Computed values

[r2SCAN+D3(BJ)-ATM+SOC] CsGaP(100) (Immm), film thickness 7.7 Å (remark: doubtful: it includes the strain energy of another functional's geometry): surface energy γ = 0.76 J/m2